{"formula": "interstitial oxygen close to the interface between SiO2 and GaN(1-100)", "case": "in a-SiO2, 0.7 Å from interface 1, bonded to 2 Ga + 1 Si for q = +2 and 1 Ga + 1 Si for q = -2", "xc": "HSE06", "remark": "one site in one model; shallow levels aren't counted; includes a wider rearrangement of the stack; the defect moves or rebonds away from this site", "stable charge with the Fermi level at the VBM of GaN [e]": 2, "stable charge with the Fermi level at the CBM of GaN [e]": -2}
{"formula": "substitutional Ga on the Si site near the interface of Si3N4 on the polar faces of GaN", "case": "depth 2.6 Å in a-Si3N4 from interface 1 with the Ga face (0001) of GaN, site with 4 N neighbours", "xc": "HSE06", "remark": "one site in one model; shallow levels aren't counted; the defect moves or rebonds away from this site", "stable charge with the Fermi level at the VBM of GaN [e]": 0.00, "stable charge with the Fermi level at the CBM of GaN [e]": -1}